Computed values

formula & space group & case & functional & remark & result \\
\hline
Sc2Ag2Zn15 & R-3m & (0001) slab & RPBE & on the ScZn3 side of (0001), next to Sc and Zn & E_ads(dissociated CH4, adjacent fragments, RPBE) 0.55 eV \\
La3BiO6 & Cmcm & - & r²SCAN & - & computed band gap Eg 3.58 eV \\
SrAl4O7 (strontium dialuminate) & C2/c & - & the study of doping limits (r2SCAN, against HSE06's band edges) & - & upper limit of the Fermi level under n-type doping, measured down from the CBM -0.48 eV; Fermi-level limit for hole doping, measured upward from the top of the valence band 0.42 eV \\
Ge5Te4Se & I4/mmm & - & HSE06 & - & computed band gap Eg 0.34 eV \\